First-principles data

With PBEsol, we obtain for Fe2SbAsS2 in P-1 a wavenumber of the lowest-lying optical phonon at the Brillouin zone centre (negative if imaginary) of 114.8 cm-1.